DFT results

With DFT (PBEsol), we obtain for a 2D form of NbWSe₄ (biaxially strained in plane by +1%) a workfunction of 5.42 eV.